First-principles data

Within r2SCAN, ordered In2STe1.5Se0.5 (P1, no. 1) is found to have a mass density of 4.976 g/cm^3, an average nearest-neighbour interatomic distance of 2.560 Å, an a-axis length of 7.272 Å, a unit-cell parameter b of 7.378 Å, a cell length c of 7.413 Å and an average distance from Te to its 3 nearest neighbors of 2.833 Å.